First-principles data

Formula & Space group & System & Theory & Remark & Result \\
\hline
gaseous SCl⁺ & - & triplet, cation of: sulfur monochloride & ωB97M-V//ωB97X-D3(BJ) & the singlet is spin-contaminated, so the true gap is probably about twice this & electronic energy of the singlet relative to the triplet 0.36 eV \\
gaseous ZrCl3(NCO) & - & name: trichloro(isocyanato)zirconium & B2GP-PLYP-D3(BJ)//ωB97X-D3(BJ) & not checked against measurements & vertical ionization energy 11.57 eV; adiabatic ionization energy 11.07 eV; vertical electron affinity 0.95 eV; adiabatic electron affinity 1.56 eV; anion vertical detachment energy 2.24 eV \\
9R metallic lithium & - & geometry optimized at the r²SCAN level & r2SCAN + Boltzmann transport with a constant mean free path & this method missed its lab check & ordinary weak-field Hall coefficient at 295 K (negative if electron-like) (field along a) -1.16 ×10⁻¹⁰ m³/C; ordinary weak-field Hall coefficient at 295 K (negative if electron-like) (field along c) -0.857 ×10⁻¹⁰ m³/C; ordinary weak-field Hall coefficient at 295 K (negative if electron-like) (averaged over directions) -1.06 ×10⁻¹⁰ m³/C \\
m-hafnium dioxide & - & B$_\text{i}$ center, q = -1, point group C1 & HSE06 at r2SCAN's lattice & - & bond length B-O (at the defect) 1.401 Å \\
reaction Al(CH3)2(Cp)* → Al(CH3)(Cp)* + CH3* on Al/Sc-terminated Al3Sc(111) & - & - & RPBE//rev-vdW-DF2 & this method puts whole depositions too far uphill & reaction energy (each species adsorbed separately) -0.07 eV \\
gas-phase reaction ZrCl3(acac) → ZrCl3 + acac & - & acac: acetylacetonato & r2SCAN-D4//PBE0-D3(BJ) & not checked against measurements & bond dissociation enthalpy at 298 K 493.9 kJ/mol \\
Zr & P63/mmc & N trapped at a vacancy, N next to 5 Zr & DFT (r2SCAN) & - & Bader charge of N -1.84 e; Bader volume of N 13.7 Å³ \\
reaction Rh(CH2CHCHCH2)(Cp)* + O* → Rh(CH2CHCCH2)(Cp)* + OH* on Rh(111) & - & - & optB88-vdW//rev-vdW-DF2 & the same calculation in rev-vdW-DF2 missed its lab check & activation barrier from the separately adsorbed reactants 1.59 eV \\
amorphous Si3N4 with 4.3 NH2 and 4.3 NH per nm² & - & reaction [C11H19O2]* + MoCl5 → Cl* + [C11H19O2]MoCl4 at a full inhibitor layer of 2,2,6,6-tetramethyl-3,5-heptanedione (enol) (bound by Hthd + NH2* → C11H19O2* + NH3; 1.7 per nm²), less one molecule per cell,, 1.16 nm² cell & HSE06-D3(BJ)//r2SCAN+rVV10 & not checked against measurements; its edge-sharing tetrahedra may be unusually reactive; one patch of a glass that a learned potential made; the reference layer relaxed to a lower form; the slab has a lower form & reaction energy (from the separated reactants to the separated products) -0.59 eV \\
monoclinic zirconium oxide & - & N$_\text{i}$ center, charge -2, spin 1/2, about C1 symmetry, nucleus: O with 3 Zr at 2.04 to 2.15 Å, 2.51 Å from the atom with the most spin & hybrid DFT (HSE06) & this charge is never the stable one & principal ¹⁷O hyperfine value (smallest in size) -5.08 MHz; principal ¹⁷O hyperfine value (middle in size) -5.31 MHz; principal ¹⁷O hyperfine value (largest in size) -27.0 MHz; core-polarization part of the isotropic ¹⁷O hyperfine coupling 5.76 MHz \\
gas-phase ion-pair formation e⁻ + SnMe2(OMe) → SnMe(OMe)⁺ + CH3⁻ + e⁻ & - & - & r2SCAN-D4//ωB97X-D3(BJ) & not checked against measurements & thermochemical threshold energy at 0 K 9.20 eV \\
W & Im-3m & Al migration by the vacancy mechanism, path: the lowest for long-range travel, on W's site, paired with a vacancy of W & DFT-PBEsol & - & migration barrier 1.94 eV \\
aqueous reaction in which NH$_3$ breaks the Ge-Ge bond of the Ge model cluster GeH$_2$(GeH$_3$)-GeH$_3$ & - & microsolvated by 3 additional H2O, c(etchant) = 1 mol/L, direct path without an adduct & ωB97M-V/C-PCM//B3LYP-D4 & this method missed its lab check & Gibbs energy of the reactant complex relative to the separated reactants (25 °C) 42.2 kJ/mol; Gibbs energy of the first intermediate relative to the separated reactants (with the bond broken and a new group on the center, 25 °C) 147.7 kJ/mol; Gibbs energy of the second intermediate relative to the separated reactants (with the bond broken and a new group on the center, 25 °C) 141.1 kJ/mol; Gibbs energy of the third transition state relative to the separated reactants (H transfer, 25 °C) 159.5 kJ/mol; Gibbs energy of the product complex relative to the separated reactants (25 °C) 64.4 kJ/mol \\
rhombohedral lanthanum aluminum oxide & - & H$_\text{i}$ center, charge +1, C1 symmetry, local vibrational mode: the highest of 3, mainly a stretch of O-H & HSE06 at r2SCAN's lattice & rough, as the stretch pulls hard on its neighbours & harmonic wavenumber 3418 cm-1 \\
amorphous InGaZnO$_4$ with a low mass density of 4.75 g cm⁻³ & - & O atom (bonded to 1 In, 2 Ga and 1 Zn; 2.88 Å from the defect) at an O vacancy holding one H (charge +1; as H on metal; the missing O was bonded to 2 Ga and 1 Zn; nearest metals Zn at 2.0 Å, Ga at 2.5 Å, Ga at 3.3 Å, In at 3.6 Å and In at 3.7 Å) & DFT (r2SCAN) & such values missed their lab check; a learned potential made the glass; includes a lasting rearrangement of the glass & quadrupole coupling C_Q of ¹⁷O 1.15 MHz; field-gradient asymmetry η 0.16 \\
In on B's site in free-standing monolayer h-BN & - & - & dielectric-dependent range-separated hybrid r2SCAN & - & most stable charge with Fermi level in mid gap 0.00 e; highest stable charge 0.00 e; lowest stable charge -2 e \\
clean (100) surface of TiN & - & reaction InMe3 → InMe2* + Me* (InMe3 = trimethylindium), surface cell area 1.16 nm² & optB88-vdW//r2SCAN+rVV10 & not checked against measurements & reaction energy (from the separated reactants to the adsorbed products, with the surface annealed) -1.05 eV \\
dissociative electron capture by gaseous SiFBr$_2$ to give SiFBr + Br⁻ & - & - & B2GP-PLYP-D3(BJ)//ωB97X-D3(BJ) & not checked against measurements & thermochemical threshold energy at 0 K -1.14 eV \\
isolated Fe⁰–Ge⁰ atom pair & - & lowest electronic state found, unrestricted calculation & scalar-relativistic r2SCAN & - & net number of unpaired spins (0.6 Å apart) 0.00; net number of unpaired spins (0.7 Å apart) 0.00; net number of unpaired spins (0.8 Å apart) 2; net number of unpaired spins (0.9 Å apart) 2; net number of unpaired spins (1 Å apart) 2; net number of unpaired spins (1.2 Å apart) 2 \\
an O vacancy near the interface of amorphous HfO2 on amorphous InGaZnO4 & - & 3.1 Å into the amorphous HfO2 from interface 1, at a site bonded to 3 Hf & hybrid DFT (HSE06) & one site in one model; shallow levels aren't counted; a nearby site is lower; a lower state of another sort isn't counted; a lower structure may be missing & stable charge across the gap of amorphous InGaZnO4 2 e \\
bare Si(001)-(2×1) surface, biaxial strain +3.0% & - & reaction Ge2H6(g) → GeH3* + GeH3* (dissociative adsorption; the two halves go to facing atoms of two dimer rows) at whichever two nearby dimer atoms give the lowest path (bare Si and bare Si), 2.51 nm² supercell & r2SCAN+rVV10 & not checked against measurements & adsorption energy before reaction (negative if bound) -0.71 eV; reaction energy (from the separated reactants to the product, at the best site found) -2.67 eV \\
Mg and Ta co-doped wurtzite AlN (16.7% and 8.33% of cation sites, respectively) & - & -3% biaxially strained (0001) film, disorder represented by a single Al$_{36}$Mg$_8$Ta$_4$N$_{48}$ SQS, concerted polarization flip through the flat-layered hexagonal structure & DFT (LDA) & not checked against measurements & switching barrier 536.3 meV per formula unit; energy of the reversed state relative to the start, with the dopants left in place 6.0 meV per formula unit; spontaneous polarization (half the charge switched along c) 144.2 μC/cm² \\
bare C54-TiSi2(001) & - & tricarbonyl(trimethylenemethane)ruthenium adsorbed on a full inhibitor layer of acetylacetone (enol) (bound by Hacac → C5H7O2* + H*; 2.6 per nm²), less one molecule per cell,, 1.57 nm² cell & transition-state theory on rev-vdW-DF2//r2SCAN+rVV10 & not checked against measurements; the slab has a lower form; with estimated vibrations & Arrhenius activation energy of molecular desorption (250 °C) 1.45 eV; log10 of the rate constant of molecular desorption in s⁻¹ (150 °C) 2.0; log10 of the rate constant of molecular desorption in s⁻¹ (250 °C) 5.3; log10 of the rate constant of molecular desorption in s⁻¹ (350 °C) 7.5 \\
gas-phase dissociative ionization e⁻ + SnMe(OH)3 → Sn(OH)3⁺ + CH3 + 2 e⁻ & - & - & B2GP-PLYP-D3(BJ)//ωB97X-D3(BJ) & not checked against measurements & thermochemical threshold energy at 0 K 10.93 eV \\